Simulation summary

According to r²SCAN, an O_3≡Si• defect near the SiO₂/Si(001) interface (model 2) (2.6 Å into the amorphous SiO2 from interface 1, total charge 0, reaction: Si-H + H2S → Si-SH + H2) (remark: one path at one site in one model; only H's modes are counted; not checked against measurements) has a zero-point energy correction to the forward activation energy, with hydrogen of -0.104 eV, a zero-point energy correction to the forward activation energy, with deuterium of -0.073 eV, a ΔZPE‡_rev (H) of 0.030 eV, a zero-point shift of the backward barrier, ²H of 0.021 eV, a ZPE correction to the reaction energy (H) of -0.133 eV and a ΔE_ZPE (reaction, D) of -0.094 eV.